PBEsol predicts that the Ga2Se3(10-11) surface (R-3c, rhombohedral) (8.0-Å-thick slab) has an average nearest-neighbor distance of 2.477 Å, a z_max − z_min of the slab's atomic positions of 6.410 Å and a minimum nearest-neighbour distance of 2.453 Å.

PBE predicts that the Mn3Al(110) surface (Fm-3m, cubic) (6.1-Å-thick slab) (remark: not the ground state; doubtful) has an average nearest-neighbor distance of 2.457 Å, a z_max − z_min of the slab's atomic positions of 4.696 Å and a minimum nearest-neighbour distance of 2.410 Å.

EAM (force field) gives the TiCu(100) surface (Pnma, orthorhombic) (10.4-Å-thick slab) a surface energy per unit area of 1.63 J/m^2.

r²SCAN+D3(BJ) gives a 2D form of 2H-SnS2 (2 layers thick) an ionization energy of 7.04 eV. In experiments on SnS2 (P-3m1), the ionisation energy is 6.44 eV (single crystal, 300 K, slight surface contamination, possible band bending, XPS).

PET-OMAD-S (machine-learned potential) predicts that GeSnPCl (R3m, rhombohedral) has an average volume per atom of 22.7 Å³/atom.

PBEsol gives LuY (R-3m) a density of electronic states g(E) within roughly 0.2 eV on either side of the Fermi level of 1.415 states/eV per atom.

PBEsol predicts that the (110) surface of zinc-blende BP (F-43m) (9.6 Å film) has an ionization energy of 5.57 eV.

MACE-MPA-0 (machine-learned potential) gives the (001) surface of LuGaO3 (C2/m) (11.9 Å film) a surface energy per unit area of 1.50 J/m^2.